amorphous In-Ga-Zn-O (In:Ga:Zn = 1:1:2), 18 In atoms, defect-free, melt-quenched sample 8 by r2SCAN (remark: not checked against measurements; a learned potential made the glass) => mean initial-state In 1s binding-energy shift (of the 8 bonded to 5 O, relative to the mean of all) 0.07 eV, mean initial-state In 1s binding-energy shift (of the 8 bonded to 6 O, relative to the mean of all) -0.18 eV